HfPdAl2 [P4/mmm, tetragonal] by r²SCAN => (ρλ)_ab 12.11 10⁻¹⁶ Ω m², out-of-plane (c-axis) ρλ product 11.94 10⁻¹⁶ Ω m²
LiZrIrSn [F-43m, cubic] by r2SCAN+D3(BJ) => directionally averaged hole effective mass (harmonic mean) 0.632 m₀
RhPdZnAl [P4mm, tetragonal], uniaxial strain ε = +3% along [110] by PBEsol => mean atomic volume 14 A^3/atom
YZr2N3 [P-3m1, trigonal] by r²SCAN (remark: without LO-TO splitting) => highest optical phonon frequency at Γ 484 cm⁻¹
dicobalt carbide (Co2C) [Pnnm, orthorhombic], -2.25% (001) biaxial strain by r²SCAN => longest C bond length in the first coordination shell 1.889 Å, strain along the (001) plane normal 2.096 %
Ti6MoWCo4 [I4/mmm, tetragonal] by r²SCAN => mass per unit volume 7.991 g/cc, average nearest-neighbour interatomic distance 2.606 Å, a-axis lattice constant 4.304 Å, unit-cell parameter c 18.01 Å, W–neighbour distance averaged over the 8 closest atoms 2.665 Å, Mo–neighbour distance averaged over the 8 closest atoms 2.665 Å
Ga4AlP2Bi3 [Cm, monoclinic] by PET-MAD-S 1.6 (machine-learned potential) => θ_D^el 253.2 K
Nb2Os [P-3m1, trigonal] by LDA => density of states N(E) averaged over approximately E_F ± 0.2 eV 0.443 states/eV per atom